DFT results

K3Ag3HgBr8 (R-3m); r2SCAN+rVV10; minimum mercury–bromine bond distance d_min 2.85 angstrom; minimum silver–bromine bond distance d_min 2.89 angstrom; minimum potassium–bromine bond distance d_min 3.20 angstrom
Pt6Zn5In (Immm); r²SCAN; minimum platinum–zinc bond distance d_min 2.63 angstrom; minimum platinum–indium bond distance d_min 2.76 angstrom
Fe2TiAl (P4/mmm); r²SCAN; minimum iron–aluminum bond distance d_min 2.54 angstrom; minimum iron–titanium bond distance d_min 2.62 angstrom
CaAg4In (F-43m); r²SCAN; Ag–Ag nearest-neighbor distance 2.78 angstrom; minimum silver–indium bond distance d_min 3.27 angstrom; minimum calcium–silver bond distance d_min 3.27 angstrom
Mg6Pd5As (Immm); r²SCAN; minimum magnesium–palladium bond distance d_min 2.70 angstrom; minimum magnesium–arsenic bond distance d_min 2.78 angstrom
CrTiTaO6 (P-31c); r2SCAN+U; minimum titanium–oxygen bond distance d_min 1.96 angstrom; minimum tantalum–oxygen bond distance d_min 1.98 angstrom; minimum chromium–oxygen bond distance d_min 2.04 angstrom
Ca3PuS4 (P4/mmm); r²SCAN; minimum calcium–sulfur bond distance d_min 2.84 angstrom; minimum plutonium–sulfur bond distance d_min 2.84 angstrom
Na2Er2HfS6 (C2/m); r²SCAN; minimum hafnium–sulfur bond distance d_min 2.56 angstrom; minimum erbium–sulfur bond distance d_min 2.69 angstrom; minimum sodium–sulfur bond distance d_min 2.88 angstrom
MnNiZn6 (P4/mmm); r²SCAN; Zn–Zn nearest-neighbor distance 2.59 angstrom; minimum nickel–zinc bond distance d_min 2.62 angstrom; minimum manganese–zinc bond distance d_min 2.66 angstrom
KLuGeSe3 (P2_1/m); r2SCAN+rVV10; minimum germanium–selenium bond distance d_min 2.45 angstrom; minimum lutetium–selenium bond distance d_min 2.76 angstrom; minimum potassium–selenium bond distance d_min 3.26 angstrom
Ti4Cu3Zn2 (C2/m); r²SCAN; Cu–Cu nearest-neighbor distance 2.50 angstrom; minimum copper–zinc bond distance d_min 2.57 angstrom; minimum titanium–copper bond distance d_min 2.61 angstrom
Pt2ZnIn2 (P-3m1); r²SCAN; minimum platinum–zinc bond distance d_min 2.67 angstrom; minimum platinum–indium bond distance d_min 2.76 angstrom